[Meep, on r²SCAN with the gap of HSE06] LuN (lutetium mononitride) [#216]: flat-lens zone efficiency at λ = 532 nm = 60 %
[Meep, on r²SCAN with the gap of HSE06] Pb2HfGeO6 [#160]: flat-lens zone efficiency at λ = 532 nm = 54 %
[Meep, on r²SCAN with the gap of HSE06] Ba2SrO3 [Immm]: flat-lens zone efficiency at λ = 532 nm = 22 %
[Meep, on r²SCAN+rVV10 with the gap of HSE06] La2ThO4Te [#123]: flat-lens zone efficiency at λ = 532 nm = 62 %